DFT results

HfZr5GaSb2 (Amm2)
functional: r²SCAN
mean distance from Zr to its 11 nearest neighbours: 3.164 Å

V2Mo13 (P-1), (100) surface, 10.2 Å film
functional: r²SCAN
work function: 3.93 eV

EuAgP (#194), v_Eu^{0}, 24-atom supercell
functional: HSE
spin polarisation near the Fermi level: 76.12 %
net spin moment of the cell: 47.96 μB
largest spin moment on one atom: 6.895 μB

BaZn2Al (#160)
functional: MACE-MPA-0 (machine-learned potential)
lowest optical phonon at the zone centre (negative if imaginary): 47.18 cm⁻¹

Ga5Ge (Cmmm)
functional: GGA-PBEsol
density of states within about 0.2 eV of the Fermi level: 0.364 states/eV per atom

Zr5MnSb3 (#193), Nb_Zr (8-fold site), 1 out of 20
functional: r²SCAN
substitution energy: 0.85 eV

InGa7Al2As2Sb8 (Pm)
functional: r²SCAN
formation energy: -0.25 eV per atom

BaPbSr2Hf2S8 (Amm2)
functional: HSE
remark: doubtful: the cell and its end members may not have kept one structure
energy of mixing from BaSrHfS4 and PbSrHfS4 in the Cmmm structure: -3.136 meV/atom

Ba2RuAlO6 (#225)
functional: HSE
remark: not the ground state
Poisson's ratio (Hill average): 0.257
longitudinal speed of sound in a polycrystal: 6.783 km/s
transverse speed of sound in a polycrystal: 3.877 km/s
elastic Debye temperature: 557.7 K

Cd2Zn3SSe4 (#5), (1 0 0) face, 9.1 Å slab
functional: HISS
ionization energy: 6.35 eV

Ba2IrO4 (#139), (1 0 0) face, 8.0 Å slab
functional: SCAN+rVV10
remark: doubtful: it includes the strain energy of another functional's geometry
surface energy: 1.19 J/m²

RbK2P (Fm-3m), (110) surface, 14.0 Å film
functional: HSE
mean distance to the nearest neighbour: 3.378 Å
distance between the film's outermost nuclei: 12.28 Å
shortest distance between two atoms: 3.300 Å